First-principles data

Within r2SCAN meta-GGA, B for Ge in plane 4 (site 3, with 2 Ge and 2 Si as neighbours) at a contact of amorphous Ti0.50(Si,Ge)0.50 on Si0.5Ge0.5, sample 1 is found to have an added volume ΔV from the dopant of -12.2 Å³, an energy left over after taking out the dopant atom of 0.00046 eV and an abs(ΔV) remaining after removal of the dopant of 0.026 Å³.

the Sn impurity occupying Si site 2 in atomic plane 1 of an amorphous Ti0.33(Si,Ge)0.67 contact to Si0.5Ge0.5 (sample 2, neighbouring atoms: 1 Ti, 2 Ge and 2 Si) was studied in r2SCAN meta-GGA, where its added volume ΔV from the dopant equals 7.85 Å³, its energy left over after taking out the dopant atom equals 0.00041 eV and its abs(ΔV) remaining after removal of the dopant equals 0.051 Å³.

substitutional B on Si site 1 (1 Ti and 4 Si neighbors) in layer 1 of the a-Ti0.50Si0.50/Si interface (sample 4) was studied in r2SCAN meta-GGA, where its added volume ΔV from the dopant equals -11.9 Å³, its energy left over after taking out the dopant atom equals -5e-05 eV and its abs(ΔV) remaining after removal of the dopant equals 0.0039 Å³.

Within r2SCAN meta-GGA, As for Si in plane 3 (site 1, with 4 Si as neighbours) at a contact of amorphous Mo0.33Si0.67 on Si, sample 1 is found to have an added volume ΔV from the dopant of 2.91 Å³, an energy left over after taking out the dopant atom of 0.0011 eV and an abs(ΔV) remaining after removal of the dopant of 0.13 Å³.

Within r2SCAN meta-GGA, substitutional Ga on Si site 1 (2 Ti and 4 Si neighbors) in layer 1 of the a-Ti0.50Si0.50/Si interface (sample 6) is found to have an added volume ΔV from the dopant of 1.05 Å³, an energy left over after taking out the dopant atom of 0.00019 eV and an abs(ΔV) remaining after removal of the dopant of 0.18 Å³.

Within r2SCAN meta-GGA, the In-for-Si substitution at plane 2, site 1 (4-fold coordinated by Si) in a-Ti0.33Si0.67-on-Si contact sample 2 is found to have an added volume ΔV from the dopant of 9.03 Å³, an energy left over after taking out the dopant atom of 0.00024 eV and an abs(ΔV) remaining after removal of the dopant of 0.40 Å³.

P substituting for Si in atomic layer 1 of the interface between amorphous Ti0.50(Si,Ge)0.50 and Si0.5Ge0.5 (site 3, coordinated by 4 Ti and 2 Si, sample 6) was studied in r2SCAN meta-GGA, where its added volume ΔV from the dopant equals -2.64 Å³, its energy left over after taking out the dopant atom equals 0.00047 eV and its abs(ΔV) remaining after removal of the dopant equals 0.10 Å³.

Ga for Ge in the film (site 3, with 5 Ti, 1 Ge and 1 Si as neighbours) at a contact of amorphous Ti0.50(Si,Ge)0.50 on Si0.5Ge0.5, sample 13 was studied in r2SCAN meta-GGA, where its added volume ΔV from the dopant equals 0.688 Å³, its energy left over after taking out the dopant atom equals -0.00012 eV and its abs(ΔV) remaining after removal of the dopant equals 0.019 Å³.

Within r2SCAN meta-GGA, S for Ge in the film (site 9, with 5 Ti, 1 Ge and 2 Si as neighbours) at a contact of amorphous Ti0.50(Si,Ge)0.50 on Si0.5Ge0.5, sample 4 is found to have an added volume ΔV from the dopant of -2.52 Å³, an energy left over after taking out the dopant atom of -0.0011 eV and an abs(ΔV) remaining after removal of the dopant of 1.0 Å³.

substitutional Al on Si site 1 (2 Ge and 2 Si neighbors) in layer 2 of the a-Ti0.33(Si,Ge)0.67/Si0.5Ge0.5 interface (sample 3) was studied in r2SCAN meta-GGA, where its added volume ΔV from the dopant equals 1.74 Å³, its energy left over after taking out the dopant atom equals 0.00051 eV and its abs(ΔV) remaining after removal of the dopant equals 0.18 Å³.

substitutional B on Si site 1 (3 Co and 2 Si neighbors) in layer 1 of the a-Co0.50Si0.50/Si interface (sample 1) was studied in r2SCAN meta-GGA, where its added volume ΔV from the dopant equals -7.58 Å³, its energy left over after taking out the dopant atom equals 0.00061 eV and its abs(ΔV) remaining after removal of the dopant equals 0.0055 Å³.

Within r2SCAN meta-GGA, S for Si in plane 1 (site 5, with 3 Ti and 2 Si as neighbours) at a contact of amorphous Ti0.50Si0.50 on Si, wide sample 4 is found to have an added volume ΔV from the dopant of 15.3 Å³, an energy left over after taking out the dopant atom of -4e-05 eV and an abs(ΔV) remaining after removal of the dopant of 0.25 Å³.

the Sn-for-Si substitution at plane 3, site 1 (4-fold coordinated by Si) in a-Ti0.50Si0.50-on-Si contact sample 14 was studied in r2SCAN meta-GGA (remark: the film changed), where its added volume ΔV from the dopant equals 11.9 Å³, its energy left over after taking out the dopant atom equals -0.086 eV and its abs(ΔV) remaining after removal of the dopant equals 4.5 Å³.

substitutional As on Si site 2 (1 Ti and 4 Si neighbors) in layer 2 of the a-Ti0.50Si0.50/Si interface (sample 26) was studied in r2SCAN meta-GGA, where its added volume ΔV from the dopant equals 4.13 Å³, its energy left over after taking out the dopant atom equals 0.0014 eV and its abs(ΔV) remaining after removal of the dopant equals 0.10 Å³.

Within r2SCAN meta-GGA, the B-for-Si substitution at plane 3, site 2 (4-fold coordinated by Si) in a-Hf0.50Si0.50-on-Si contact sample 1 is found to have an added volume ΔV from the dopant of -11.3 Å³, an energy left over after taking out the dopant atom of 0.0012 eV and an abs(ΔV) remaining after removal of the dopant of 0.21 Å³.

Within r2SCAN meta-GGA, the a-Ti0.50(Si,Ge)0.50/Si0.5Ge0.5 junction with Si replaced by As at site 3 of the amorphous layer (neighbors: 7 Ti + 2 Si, sample 2) is found to have an added volume ΔV from the dopant of 5.24 Å³, an energy left over after taking out the dopant atom of 0.0051 eV and an abs(ΔV) remaining after removal of the dopant of 1.2 Å³.

Within r2SCAN meta-GGA, the P-for-Si substitution at plane 3, site 1 (4-fold coordinated by Si) in a-Ti0.50Si0.50-on-Si contact sample 14 is found to have an added volume ΔV from the dopant of 1.64 Å³, an energy left over after taking out the dopant atom of 0.00059 eV and an abs(ΔV) remaining after removal of the dopant of 0.024 Å³.

C_Si in the film at the a-Ti0.50Si0.50/Si interface (sample 4, site 1, neighbors: 1 Ti, 3 Si) was studied in r2SCAN meta-GGA, where its added volume ΔV from the dopant equals -13.4 Å³, its energy left over after taking out the dopant atom equals -0.00023 eV and its abs(ΔV) remaining after removal of the dopant equals 0.17 Å³.

the P-for-Ge substitution at plane 3, site 1 (4-fold coordinated by Ge) in a-Ti0.50Ge0.50-on-Ge contact sample 1 was studied in r2SCAN meta-GGA, where its added volume ΔV from the dopant equals -0.234 Å³, its energy left over after taking out the dopant atom equals 0.00023 eV and its abs(ΔV) remaining after removal of the dopant equals 0.28 Å³.

Within r2SCAN meta-GGA, In_Si in the film at the a-Co0.50Si0.50/Si interface (sample 1, site 1, neighbors: 4 Co, 2 Si) is found to have an added volume ΔV from the dopant of -2.38 Å³, an energy left over after taking out the dopant atom of 0.15 eV and an abs(ΔV) remaining after removal of the dopant of 8.2 Å³.

the Sb impurity occupying Si site 3 in atomic plane 2 of an amorphous Ti0.33(Si,Ge)0.67 contact to Si0.5Ge0.5 (sample 4, neighbouring atoms: 1 Ti, 3 Ge and 1 Si) was studied in r2SCAN meta-GGA, where its added volume ΔV from the dopant equals 10.4 Å³, its energy left over after taking out the dopant atom equals 0.0016 eV and its abs(ΔV) remaining after removal of the dopant equals 0.030 Å³.

Within r2SCAN meta-GGA, Se in a void on the film side of the a-Ti0.50Si0.50/Si interface (sample 1, site 2, coordinated by 2 Ti and 6 Si) is found to have an added volume ΔV from the dopant of 13.1 Å³, an energy left over after taking out the dopant atom of 0.00080 eV and an abs(ΔV) remaining after removal of the dopant of 0.25 Å³.

Within r2SCAN meta-GGA, the Sb-doped a-Ti0.50Si0.50/Si contact (wide sample 1, dopant on Si site 7 in plane 2, coordination: 2 Ti + 4 Si) is found to have an added volume ΔV from the dopant of 13.0 Å³, an energy left over after taking out the dopant atom of -1e-05 eV and an abs(ΔV) remaining after removal of the dopant of 0.14 Å³.

the carbon dopant replacing germanium at site 6 of plane 1, next to 1 Ti, 1 Ge and 2 Si atoms, in an amorphous Ti0.50(Si,Ge)0.50 contact to Si0.5Ge0.5 (wide sample 6) was studied in r2SCAN meta-GGA, where its added volume ΔV from the dopant equals -21.3 Å³, its energy left over after taking out the dopant atom equals 0.0027 eV and its abs(ΔV) remaining after removal of the dopant equals 2.1 Å³.